When PtS2 (P-3m1) is calculated with PBE+D3(BJ), the crystal density is 8.311 g/cc, the nearest-neighbor distance averaged over all atoms is 2.392 Å, the unit cell dimension a is 3.579 Å, the length of lattice vector c is 4.668 Å and the avg. NN distance at the S site (3 neighbors) is 2.392 Å. In experiments on it, the density is 7.85 g/cm³ (300 K) and a = 3.544, c = 5.029 Å (CdI2 type).